Simulation summary

ordered Mg0.8Zn0.2O in No. 166 by r²SCAN → calculated largest energy gap near the Fermi level 4.225 eV, calculated HOMO-LUMO gap 4.225 eV